Calculated properties

Calculations on the tetragonal BaTiO3(100)/SiC(110) [F-43m] interface with r²SCAN+rVV10 yield an ideal work of separation of 2.07 J m-2, a shortest interatomic distance across the interface of 1.67 Å and a dipole-induced potential shift at the interface of -0.94 eV.
With a dielectric-dependent hybrid + SOC, we obtain for a Sr0.5Ca0.5Zr0.75Ge0.25O3/BaTiO3 heterostructure on Sr0.5Ca0.5Zr0.75Ge0.25O3(001) a valence band step from BaTiO3 to Sr0.5Ca0.5Zr0.75Ge0.25O3 of -0.654 eV, a calculated energy gap of Sr0.5Ca0.5Zr0.75Ge0.25O3 of 6.143 eV and a calculated energy gap of BaTiO3 of 3.198 eV.
Calculations on the interface between HfNi2Si2 and AlN(10-10) with r2SCAN yield an interface energy per unit area of 2.14 J m-2.
With r²SCAN+rVV10, we obtain for P213 CoSi(110) on I41/a NbO2(100) (remark: this method failed a lab check: work of separation) an ideal work of separation of 1.34 J m-2.
Calculations on N_C at the TiC(111)/4H-SiC(0001) interface (at a coverage of 3.05 × 10¹⁴ atoms cm⁻²) with HSE06 (remark: the cell has a built-in field; a lone dopant may differ; an idealized interface; the same calculation in r2SCAN failed its lab check on Si and Ge) yield an electron injection barrier at the contact of 1.29 eV and a hole Schottky barrier height of 1.85 eV.
With r²SCAN+rVV10 with HSE06 band edges, we obtain for a tetragonal ZrO2(100)/hexagonal GaN(11-20) junction a valence band step from GaN to ZrO2 of -1.99 eV and a conduction band step from GaN to ZrO2 of 0.50 eV. In experiments on the interface of GaN with ZrO2, the valence band offset is 1 eV (GaN's edge is the higher, film, ZrO2 by atomic layer deposition, XPS) and the conduction band offset is 1.2 eV (ZrO2's edge is the higher, film, ZrO2 by atomic layer deposition, XPS).
Calculations on the cubic YSb(100)/cubic AlSb(100) interface with r²SCAN+rVV10 (remark: this method failed a lab check: work of separation) yield an ideal work of separation of 1.18 J m-2.
Calculations on an orthorhombic CsO(011)/rhombohedral InSe(0001) junction with r²SCAN+rVV10 with HSE06 band edges yield a valence band step from InSe to CsO of 0.78 eV and a conduction band step from InSe to CsO of 2.89 eV.
With r²SCAN+rVV10, we obtain for the tetragonal ZnSb2O6(101)/orthorhombic TlI(010) interface an ideal work of separation of 0.51 J m-2, a shortest interatomic distance across the interface of 2.69 Å and a dipole-induced potential shift at the interface of 0.80 eV.
With r²SCAN+rVV10, we obtain for the tetragonal Hf5Te4(110)/hexagonal TiB2(10-12) interface an ideal work of separation of 2.19 J m-2, a shortest interatomic distance across the interface of 2.50 Å and a work function of Hf5Te4 minus that of TiB2 of 0.04 eV.
Calculations on hexagonal LiPd(0001)/rhombohedral Bi2Se3(0001) with r²SCAN+rVV10 with HSE06 band edges (remark: this method failed a lab check: a barrier's change between two metals on one substrate) yield a hole Schottky barrier of 1.46 eV.
Calculations on a monoclinic Sc2Si2O7(010)/cubic PbS(111) junction with r²SCAN+rVV10 with HSE06 band edges yield a valence band step from PbS to Sc2Si2O7 of -3.55 eV.
With r²SCAN with HSE06 band edges, we obtain for crystalline HfTi on amorphous ZrO2 with 4.5 O/nm² between them (remark: a learned potential made the glass; doubtful) a hole Schottky barrier of 4.40 eV.
Calculations on 1L HfS2 in contact with Td-MoTe2 with r²SCAN+rVV10 yield an unrelaxed work of adhesion of 0.254 J m-2, a vertical distance between the monolayer and the surface of 3.318 Å, a work function Φ of the contact of 4.753 eV and a vacuum level shift on adding the 2D layer of 0.392 eV.
Calculations on the cubic SrF2(110)/orthorhombic As2O5(100) interface with r²SCAN+rVV10 yield an ideal work of separation of 0.18 J m-2, a shortest interatomic distance across the interface of 1.46 Å and a dipole-induced potential shift at the interface of -1.74 eV.
Calculations on Pt(001) contact on GaAs(001) with As replaced by S at the interface (at a coverage of 1.56 × 10¹⁴ atoms cm⁻²) with r2SCAN (remark: an idealized interface; this method failed its lab check on Si and Ge) yield an n-type SBH modulation by the interfacial dopant, relative to the undoped contact of -0.20 eV.
Calculations on Be-doped Cu at 400 K with r2SCAN yield a segregation free energy at grain boundaries (ΔF_seg) of -0.413 eV, a lowest site segregation energy ΔE_seg of -0.595 eV and a volume misfit of the solute atom of -2.802 Å^3.
Calculations on P4/mmm TaRu(101) on I4/mmm Sr2TiO4(001) with r²SCAN+rVV10 (remark: this method failed a lab check: work of separation) yield an ideal work of separation of 1.79 J m-2.
With r²SCAN+rVV10, we obtain for the tetragonal LaOBr(001)/tetragonal WSi2(101) interface (remark: this method missed its lab check) a film-normal component of the film material's bulk static dielectric tensor of 11.1 and an optical dielectric constant of the film's bulk crystal along the film normal of 4.27.
Calculations on the tetragonal Mo5Si3(100)/cubic BaTe(100) interface with r²SCAN+rVV10 (remark: this method failed a lab check: work of separation) yield an ideal work of separation of 1.36 J m-2.
With r²SCAN+rVV10, we obtain for a Na(110)/fluorite-structured ThO2(111) stack an interface distance d_int of 2.48 Å.
With r²SCAN+rVV10 with HSE06 band edges, we obtain for orthorhombic V3B4(001)/tetragonal Ga2Te5(121) (remark: this method failed a lab check: a barrier's change between two metals on one substrate) an electron Schottky barrier of 0.17 eV and a hole Schottky barrier of 1.33 eV.
Calculations on the interface between ScNi2 and GaP(100) with r2SCAN yield an interface energy per unit area of 0.01 J m-2.
Calculations on Ge in place of Si at the interface of TiN(001) on Si(001) (1.35×10¹⁴ per cm²) with r2SCAN (remark: an idealized interface; this method failed its lab check) yield an interface segregation energy E_seg with respect to bulk Si of -0.16 eV and an n-type SBH modulation by the interfacial dopant, relative to the undoped contact of -0.01 eV.